## zinc monoxide (ZnO), substitutional nitrogen impurity at the oxygen site complexed with a substitutional silver impurity at the zinc site, charge 0, spin 1, about C1 symmetry, nucleus: Zn with 3 O at 1.95 Å and 1 N at 2.08 Å, 2.08 Å from the atom with the most spin
PBEsol on HSE06 geometries results
remark: the ground state is unsure; the isotropic part lacks core polarization
a<sub>iso</sub>(⁶⁷Zn): -2.44 MHz
⁶⁷Zn dipolar hyperfine coupling T (A∥ = a<sub>iso</sub> + 2T): 3.76 MHz